Simulation summary

arsenic dangling bond with two Ga and one In back-bond neighbors near the interface between Al2O3 and In0.5Ga0.5As(110), 1.0 Å into the In0.5Ga0.5As from interface 1, the upper (110) face of In0.5Ga0.5As against Al2O3, total charge 0, reaction: among the atoms of As• + HCl, a step that breaks As-Ga, Al-O, Al-O, Al-O, Al-Cl and O-H and forms As-Cl, Ga-O, Al-O, Al-H, O-Al, Al-O and Al-H / HSE06 (remark: one path at one site in one model; a more direct path may be much lower; may include a change elsewhere in the stack; the reactants have a lower arrangement; not checked against measurements) / activation energy of the forward reaction 2.42 eV
N-vacancy defect near the interface between SiO2 and GaN(1-100), 1.7 Å into the GaN from interface 1, total charge +1, reaction: the N vacancy + H2 → 2 H on its cations / HSE06 (remark: one path at one site in one model; may include a change elsewhere in the stack; not checked against measurements) / activation energy of the forward reaction 0.09 eV / reverse reaction barrier 1.55 eV / E_FS − E_IS -1.46 eV